| compound | space group | case | method | cell volume per atom [Å³/atom] |
|---|---|---|---|---|
| CoNi3Si4 | R3 | +2% biaxial strain in the (11-20) plane | r²SCAN | 11.1 |